DFT results

| Formula | Symmetry | Theory | Remark | Electron band mass [m₀] |
|---|---|---|---|---|
| AsBr3Zn3 | Pm, #6 | WC | - | 0.17 |
| lithium magnesium bismuth oxide Li3Mg2BiO6 | C2/m, #12 | r²SCAN | - | 0.61 |
| GeHfO8Pb2 | Cmmm, #65 | r2SCAN+rVV10 | - | 0.21 |
| CdCu2SeSiTe3 | Cm, #8 | GGA-PBEsol | doubtful: the gap is so narrow that the bands may be inverted | 0.05 |